W2STe3 [No. 156] by GW (G0W0 from PBE) → calculated bandgap 0.8 eV
AlGa4P5 [No. 44], ε_biax = -1.5% in the (010) plane by GFN1-xTB (tight binding) → strain energy Es 4.565 meV per atom, direction-averaged in-plane stress σip (positive for tension) -2.227 GPa
MgMn4O8 [R-3m] by GGA-PBE → magnetic moment per atom 0.8 μB/atom
FeCd2AgTe4 [No. 8] by SevenNet-l3i5 (machine-learned potential) (remark: without LO-TO splitting) → highest-frequency Γ mode without LO–TO splitting 210 cm-1
YSc6AlN8 [C2/m], +1.6% uniaxial strain along [001] by GGA-PBE → strain energy Es 2.582 meV per atom, uniaxial stress (tension positive) 4.464 GPa
PdCo5Fe4 [No. 65] by GGA-PBEsol → magnetic moment per atom 1.9 μB/atom
FeS2 [Pnnm], on the lattice of FeSe2 by GGA-PBE (remark: doubtful) → electron effective mass m* 1.65 m_e
MoW3Se6Te2, sheet, +2% uniaxial strain in its plane, at right angles to a shortest lattice vector, other dimensions held by HSE06@PBE → calculated bandgap 1.8 eV